Simulation summary

With PET-MAD-S 1.6 (machine-learned potential), we obtain for ordered Zr1.5Ti0.5CSn in P3m1, no. 156 a Hill-averaged shear modulus GH of 80.37 GPa, an isotropic Young's modulus in the Voigt–Reuss–Hill (VRH) scheme of 194.7 GPa, an elastic constant C11 of 215.5 GPa, an elastic constant C12 of 55.27 GPa, an elastic constant C13 of 66.08 GPa and an elastic constant C33 of 206.2 GPa.
Calculations on Pt3Ag5 in P4/mmm, no. 123 with PET-MAD-S 1.6 (machine-learned potential) yield a Hill-averaged shear modulus GH of 37.35 GPa, an isotropic Young's modulus in the Voigt–Reuss–Hill (VRH) scheme of 101.5 GPa, an energy difference ΔE with respect to the R-3m phase of 15.31 meV per atom, a Voigt-Reuss-Hill Poisson ratio ν_VRH of 0.359, a longitudinal wave velocity of the polycrystalline aggregate of 3.468 km/s and a transverse acoustic velocity vT in polycrystalline form of 1.627 km/s.
With MACE-MPA-0 (machine-learned potential), we obtain for Co4CuIn3 in P3m1, no. 156 a Hill-averaged shear modulus GH of 26.53 GPa, an isotropic Young's modulus in the Voigt–Reuss–Hill (VRH) scheme of 72.75 GPa, an elastic constant C11 of 105.3 GPa, an elastic constant C12 of 80.32 GPa, an elastic constant C13 of 82.65 GPa and an elastic constant C33 of 168.5 GPa.
Calculations on Al4Ni3Ag in P-4m2, no. 115 with MACE-MPA-0 (machine-learned potential) yield a Hill-averaged shear modulus GH of 48.46 GPa, an isotropic Young's modulus in the Voigt–Reuss–Hill (VRH) scheme of 129.1 GPa, an elastic constant C11 of 166.0 GPa, an elastic constant C12 of 130.0 GPa, an elastic constant C13 of 98.55 GPa and an elastic constant C33 of 170.8 GPa.
With r2SCAN, we obtain for MgCoNi2B in P4/mmm, no. 123 a Hill-averaged shear modulus GH of 88.65 GPa, an isotropic Young's modulus in the Voigt–Reuss–Hill (VRH) scheme of 227.2 GPa, an elastic constant C11 of 372.4 GPa, an elastic constant C12 of 66.36 GPa, an elastic constant C13 of 73.29 GPa and an elastic constant C33 of 389.8 GPa.
With PET-OMAD-S (machine-learned potential), we obtain for KAgCdS2 in P2/c, no. 13 a Hill-averaged shear modulus GH of 9.09 GPa, an isotropic Young's modulus in the Voigt–Reuss–Hill (VRH) scheme of 23.68 GPa, a Voigt-Reuss-Hill Poisson ratio ν_VRH of 0.302, a longitudinal wave velocity of the polycrystalline aggregate of 2.766 km/s, a transverse acoustic velocity vT in polycrystalline form of 1.472 km/s and a Debye temperature from elastic constants of 166.1 K.
Calculations on Ca2ZnSn in Fm-3m with PET-OMat-S (machine-learned potential) yield a Hill-averaged shear modulus GH of 24.42 GPa, an isotropic Young's modulus in the Voigt–Reuss–Hill (VRH) scheme of 59.14 GPa, an elastic constant C11 of 57.68 GPa, an elastic constant C12 of 22.26 GPa, an elastic constant C44 of 30.29 GPa and a Voigt-Reuss-Hill Poisson ratio ν_VRH of 0.211.
With PBEsol, we obtain for SrAg4Zn in P-6m2, no. 187 a Hill-averaged shear modulus GH of 27.14 GPa, an isotropic Young's modulus in the Voigt–Reuss–Hill (VRH) scheme of 72.72 GPa, an elastic constant C11 of 106.8 GPa, an elastic constant C12 of 49.38 GPa, an elastic constant C13 of 61.37 GPa and an elastic constant C33 of 131.9 GPa.
Calculations on Co2Al3 in P-3m1 with PET-OMat-S (machine-learned potential) yield a Hill-averaged shear modulus GH of 74.90 GPa, an isotropic Young's modulus in the Voigt–Reuss–Hill (VRH) scheme of 189.9 GPa, an elastic constant C11 of 232.5 GPa, an elastic constant C12 of 94.41 GPa, an elastic constant C13 of 74.96 GPa and an elastic constant C33 of 272.4 GPa.
With PBEsol, we obtain for ordered NbW0.5Mo0.5O4 in Cmmm, no. 65 (remark: doubtful) a Hill-averaged shear modulus GH of 118.1 GPa, an isotropic Young's modulus in the Voigt–Reuss–Hill (VRH) scheme of 308.6 GPa, a Voigt-Reuss-Hill Poisson ratio ν_VRH of 0.306, a longitudinal wave velocity of the polycrystalline aggregate of 7.626 km/s, a transverse acoustic velocity vT in polycrystalline form of 4.029 km/s and a Debye temperature from elastic constants of 597.7 K.
With MACE-MPA-0 (machine-learned potential), we obtain for V2GaB in P63/mmc a Hill-averaged shear modulus GH of 79.66 GPa, an isotropic Young's modulus in the Voigt–Reuss–Hill (VRH) scheme of 205.7 GPa, an elastic constant C11 of 241.9 GPa, an elastic constant C12 of 103.6 GPa, an elastic constant C13 of 135.4 GPa and an elastic constant C33 of 250.6 GPa.
Calculations on AuBi3O6 in P2/m with WC yield a Hill-averaged shear modulus GH of 32.45 GPa, an isotropic Young's modulus in the Voigt–Reuss–Hill (VRH) scheme of 87.71 GPa, a Voigt-Reuss-Hill Poisson ratio ν_VRH of 0.351, a longitudinal wave velocity of the polycrystalline aggregate of 3.780 km/s and a transverse acoustic velocity vT in polycrystalline form of 1.809 km/s.
Calculations on PdSnSe4 in C2/m, no. 12 (started as C2/m) with r2SCAN+rVV10 yield a Hill-averaged shear modulus GH of 23.66 GPa, an isotropic Young's modulus in the Voigt–Reuss–Hill (VRH) scheme of 60.28 GPa and a Voigt-Reuss-Hill Poisson ratio ν_VRH of 0.274.
With PBEsol, we obtain for Zn2P2O7 in P21/c, no. 14 a Hill-averaged shear modulus GH of 48.03 GPa, an isotropic Young's modulus in the Voigt–Reuss–Hill (VRH) scheme of 126.8 GPa, a maximum zone-centre vibrational frequency of the computational cell of 1201 cm^-1, a Voigt-Reuss-Hill Poisson ratio ν_VRH of 0.320, a longitudinal wave velocity of the polycrystalline aggregate of 6.583 km/s and a transverse acoustic velocity vT in polycrystalline form of 3.386 km/s.
Calculations on Sc6AsN5 in P31m, no. 157 with r2SCAN yield a Hill-averaged shear modulus GH of 40.37 GPa, an isotropic Young's modulus in the Voigt–Reuss–Hill (VRH) scheme of 109.3 GPa, an elastic constant C11 of 188.2 GPa, an elastic constant C12 of 116.2 GPa and an elastic constant C13 of 105.7 GPa.
With MACE-MPA-0 (machine-learned potential), we obtain for Sn2Cr3Te8 in C2/m, no. 12 a Hill-averaged shear modulus GH of 12.35 GPa, an isotropic Young's modulus in the Voigt–Reuss–Hill (VRH) scheme of 31.79 GPa, a Voigt-Reuss-Hill Poisson ratio ν_VRH of 0.287, a longitudinal wave velocity of the polycrystalline aggregate of 2.634 km/s, a transverse acoustic velocity vT in polycrystalline form of 1.441 km/s and a Debye temperature from elastic constants of 153.3 K.